Compound	Space group	Case	experiment	Functional	Result
Hf<sub>9</sub>Ta<sub>7</sub>N<sub>24</sub>	P-1, no. 2	-	-	r2SCAN	bulk modulus B<sub>0</sub> 256 GPa
Ti26Ta3Nb3N32	R3m	-	-	r2SCAN	shear modulus G 189 GPa; Young's modulus E 468 GPa
rock-salt SrO	Fm-3m	-	formation enthalpy = -141.1 kcal/mol (NaCl type)	r2SCAN	ΔH<sub>f</sub> -2.98 eV/atom
Ni<sub>4</sub>IrPd<sub>3</sub>	P4/mmm, no. 123	-	-	r2SCAN	maximum local moment m<sub>max</sub> 0.98 Bohr magnetons; saturation magnetization 0.63 T; Fermi-level spin polarization magnitude 65 %; FM stabilisation energy against the most favourable competing order 34 meV per magnetic atom
orthorhombic WP	-	(101)-oriented surface	-	RPBE	hydrogen adsorption energy calculated with the RPBE functional -0.78 eV
CaYSi<sub>2</sub>	Amm2, no. 38	-	-	r2SCAN	ΔH<sub>f</sub> -0.71 eV/atom
CaTa4O11	P6322	-	-	r2SCAN	E<sub>ST</sub>(h⁺) 0.75 eV; depth of the hole polaron level 2.11 eV
Be<sub>2</sub>NiAl<sub>2</sub>GeO<sub>8</sub>	P2<sub>1</sub>/c, no. 14	(001)-oriented surface	-	r2SCAN+U	surface energy σ 1.95 J m⁻²